Computed values

r2SCAN+rVV10 run on tetragonal (P4mm) PbTiO₃(001) sandwiched between SrO-terminated SrMoO₃(001) electrodes under short-circuit conditions, tFE = 17 cation layers, TiO₂-terminated, cubic perovskite SrMoO₃ strained to the FE lattice, sharp interfaces, single domain (remark: this method missed its lab check; sensitive to the k-mesh; carriers spilled into the film in r2SCAN+rVV10, so barriers and fields reflect a pinned band edge, not the interface; includes any change in the interface's bonding) finished: change in the interfacial barrier EC − EF on ferroelectric switching (P away from minus toward the electrode) = 1.13 eV, change in electron Schottky barrier height on polarization reversal, scaled to a thick film (P away from minus toward the electrode) = 1.60 eV, screening length λ_eff = 0.077 Å
r2SCAN + transition-state theory with r2SCAN vibrations run on rhodium silicide [Pnma], Si excess of 0.2 at.% (remark: this method missed its lab check on diffusion in compounds; a lower path may exist) finished: Ea of the net-transport (non-tracer) diffusivity of Si along a at 300 °C = 2.89 eV, log10 of the mass-transport (non-tracer) diffusion coefficient of Si along the a axis in cm²/s at 100 °C = -41.4, log10 of the mass-transport (non-tracer) diffusion coefficient of Si along the a axis in cm²/s at 300 °C = -27.8, log10 of the mass-transport (non-tracer) diffusion coefficient of Si along the a axis in cm²/s at 400 °C = -24.0, pre-exponential factor of the net-transport (not tracer) diffusion coefficient of Si along a = 0.005 cm²/s, activation volume ΔV* of the net-transport diffusion coefficient of Si along a (not the tracer coefficient) = 0.31 atomic volumes
rev-vdW-DF2//r2SCAN+rVV10 run on adsorbed SiH₄ on clean anatase-TiO₂(101), molecular adsorption, coverage 0.86 nm⁻² (remark: not checked against measurements) finished: E_ads (negative for stable adsorption) = -0.28 eV
ωB97M-V//r2SCAN+rVV10 run on Cl-terminated Si(001)-(2×1), reaction P(SiH3)3(g) + Cl* → P(SiH3)2* + SiH3Cl(g) (exchange with a surface group; the two bonds swap partners) at a surface Ge atom next to Si, surface cell area 2.36 nm² (remark: not checked against measurements; includes a rearrangement after desorption) finished: overall activation energy, largest rise from any state to a later one, with desorption included = 0.86 eV